Computed values

When phosphorus interstitial migration in Ti [P63/mmc] (along [001], the slowest diffusion direction) is calculated with PBEsol + harmonic transition-state theory on rescaled r2SCAN geometries and vibrations (remark: not checked against measurements; most of the impurity would be trapped at vacancies, so a measured diffusivity would be lower; reaching this path from the most stable site may cost more), the log10 of the diffusion coefficient in m²/s at 100 °C is -16.1, the log10 of the diffusion coefficient in m²/s at 400 °C is -11.3, the log10 of the diffusion coefficient in m²/s at 800 °C is -9.1, the activation energy for diffusion from the Arrhenius slope at 400 °C is 0.80 eV and the log10 of the diffusion pre-exponential factor D0 (m²/s) at 400 °C is -5.3. When an O atom (bonded to 1 In and 2 Ga; 3.83 Å from the defect) at an O vacancy (charge +2; the missing O was bonded to 2 Ga and 1 Zn; nearest metals Ga at 1.9 Å, Zn at 2.3 Å, Ga at 2.6 Å, Zn at 3.2 Å and Zn at 3.2 Å) in amorphous oxide with a metal composition of In:Ga:Zn = 1:2:1 is calculated with r2SCAN (remark: not checked against measurements; a learned potential made the glass; without the cell's charged background, about 0.2 eV higher per unit of positive charge; with the core hole its sign may differ), the initial-state O 1s core-level binding energy shift relative to the O average in the defect-free film is 0.17 eV and the ΔEB(O 1s, initial state) with respect to the same site in the defect-free cell is -0.28 eV.